Simulation summary

We ran r2SCAN on KIO2F2 in Pca2_1, no. 29 and found that its minimum iodine–oxygen bond distance d_min is 1.79 Å, its minimum iodine–fluorine bond distance d_min is 2.01 Å and its minimum potassium–fluorine bond distance d_min is 2.65 Å.

We ran r2SCAN+U on the potassium iron palladium fluoride KFePdF6 in P312, no. 149 and found that its minimum iron–fluorine bond distance d_min is 1.95 Å, its minimum palladium–fluorine bond distance d_min is 2.18 Å and its minimum potassium–fluorine bond distance d_min is 2.66 Å.

When the strontium scandium protactinium oxide Sr2ScPaO6 in P2_1/c, no. 14 is calculated with r2SCAN, the minimum scandium–oxygen bond distance d_min is 2.12 Å, the minimum protactinium–oxygen bond distance d_min is 2.17 Å and the minimum strontium–oxygen bond distance d_min is 2.51 Å.

When C12H15N3O4 in P1, no. 1 is calculated with r2SCAN+rVV10, the minimum hydrogen–oxygen bond distance d_min is 0.98 Å, the minimum hydrogen–nitrogen bond distance d_min is 1.01 Å, the minimum carbon–hydrogen bond distance d_min is 1.08 Å, the nearest-neighbour spacing d(C–C) is 1.21 Å, the minimum carbon–oxygen bond distance d_min is 1.24 Å and the minimum carbon–nitrogen bond distance d_min is 1.32 Å.